1. La4Sn3PbO4 [I4mm]: rev-vdW-DF2 (remark: doubtful: it includes the strain energy of another functional's geometry) energy of formation -2.32 eV/atom